optB86b-vdW predicts that a parallel bilayer of BN midway between Ab Bc and Ab Ca stacking (under +2% biaxial strain, stacking listed bottom to top, anions in uppercase) (remark: not checked against measurements; sensitive to the choice of valence shells) has an energy relative to Ab Bc stacking of 4.84 meV per unit cell and a distance from the top atomic plane of the lower layer to the bottom atomic plane of the upper layer of 3.308 angstrom.